We ran r2SCAN ΔSCF on the boron–oxygen complex (B_C–O_C) in 4H-SiC (No. 186) (4H polytype, charge +1, on the C site with 4 Si at 1.89 Å and the C site with 4 Si at 1.88 to 1.90 Å, atom: B with 4 Si at 1.85 to 1.95 Å, part of the defect) (remark: such values missed their lab check, which had only other elements) and found that its core-level B 1s binding-energy shift (relative to B on Si's site at charge -1) is -2.82 eV, its initial-state part of the B 1s shift (relative to B on Si's site at charge -1) is -2.59 eV and its final-state (screening) part of the B 1s shift (relative to B on Si's site at charge -1) is -0.23 eV. When the boron–sulfur complex (B_Si–S_O) in α-quartz SiO2 (No. 154) (charge -1, atom: B with 3 O at 1.44 Å and 1 S at 2.02 Å, part of the defect) is calculated with r2SCAN ΔSCF (remark: such values missed their lab check, which had only other elements), the core-level B 1s binding-energy shift (relative to B on Si's site at charge -1) is -0.45 eV, the initial-state part of the B 1s shift (relative to B on Si's site at charge -1) is 0.13 eV and the final-state (screening) part of the B 1s shift (relative to B on Si's site at charge -1) is -0.58 eV. We ran HSE06 ΔSCF on r2SCAN+rVV10 geometries on a B atom (bonded to 3 Cl, and to O of the surface) of intact adsorbed BCl3 on amorphous Al2O3 with 7.2 OH per nm² (coverage 0.90 per nm²) (remark: not checked against measurements; one small patch, and a learned potential made the glass; the surface is metastable, as it has a lower form; a bond of the surface opens) and found that its core-level B 1s binding-energy shift (relative to B bonded to 3 Cl in gaseous BCl3) is -1.98 eV. We ran r2SCAN ΔSCF on substitutional silicon on the boron site (Si_B) in cubic BN (charge +1, atom: B with 4 N at 1.54 to 1.57 Å, 2.6 Å from the defect) (remark: such values missed their lab check, which had only other elements) and found that its core-level B 1s binding-energy shift (relative to the perfect crystal) is 0.85 eV, its initial-state part of the B 1s shift (relative to the perfect crystal) is 0.84 eV and its final-state (screening) part of the B 1s shift (relative to the perfect crystal) is 0.01 eV. When a B atom (in BF2; bonded to 2 F, and to Si of the surface) of reacted BF3 (split into BF2 (on Si) and F (on Si)) on pristine p(2×2)-reconstructed Si(100) with buckled dimers (coverage 0.85 per nm²) is calculated with PBEsol ΔSCF on r2SCAN+rVV10 geometries (remark: not checked against measurements; other products may be lower; less sure, as electrons probably drifted into a level that the hole pulls down), the core-level B 1s binding-energy shift (relative to B bonded to 3 F in gaseous BF3) is -5.32 eV. We ran r2SCAN ΔSCF on r2SCAN+rVV10 geometries on a B atom (bonded to 3 Cl, and to Ru of the surface) of intact adsorbed BCl3 on Ru(0001) with a quarter monolayer of atomic oxygen adsorbed at hcp hollows in a (2×2) arrangement (coverage 0.99 per nm²) (remark: not checked against measurements; at best metastable, as a reacted form is lower) and found that its core-level B 1s binding-energy shift (relative to B bonded to 3 Cl in gaseous BCl3, after adding the adsorbate-free surface's work function) is -3.86 eV, its initial-state part of the B 1s shift (relative to B bonded to 3 Cl in gaseous BCl3, after adding the adsorbate-free surface's work function) is -0.63 eV and its final-state (screening) part of the B 1s shift (relative to B bonded to 3 Cl in gaseous BCl3, after adding the adsorbate-free surface's work function) is -3.23 eV. We ran r2SCAN ΔSCF on B on Si's site next to Ge on Si's site in β-Si3N4 (P63/m) (charge -1, atom: B with 4 N at 1.58 to 1.64 Å, part of the defect) (remark: such values missed their lab check, which had only other elements) and found that its core-level B 1s binding-energy shift (relative to B on Si's site at charge -1) is -0.03 eV, its initial-state part of the B 1s shift (relative to B on Si's site at charge -1) is -0.03 eV and its final-state (screening) part of the B 1s shift (relative to B on Si's site at charge -1) is 0.00 eV. We ran PBEsol ΔSCF on r2SCAN geometries on substitutional titanium on the boron site (Ti_B) in cubic BAs (No. 216) (charge +1, atom: B with 4 As at 2.07 to 2.11 Å and 1 Ti at 2.70 Å, 2.7 Å from the defect) (remark: such values missed their lab check, which had only other elements) and found that its core-level B 1s binding-energy shift (relative to the perfect crystal) is 0.57 eV. We ran HSE06 ΔSCF on r2SCAN geometries on the boron–vacancy complex (B_Ga–V_N) in GaN (charge +1, atom: B with 3 N at 1.53 Å, part of the defect) (remark: such values missed their lab check, which had only other elements) and found that its core-level B 1s binding-energy shift (relative to B on Ga's site at charge 0) is 0.45 eV.